Calculated properties

Formula; Case; Functional; Remark; Activation energy Ea (reference: reactants adsorbed separately) [eV]
reaction Ru(EtCp)2* + H* → Ru(EtCp)* + EtCpH* on Ru(10-15); EtCpH: 1-ethylcyclopentadiene; rev-vdW-DF2; "this method missed its lab check; the saddle is only one stage's, and another may be higher; DFT didn't follow the whole path"; 1.12
reaction PhMe* + O* → cyclo[C(CH2)CHCHCHCHCH]* + OH* on Mo(110); -; RPBE//rev-vdW-DF2; -; 1.34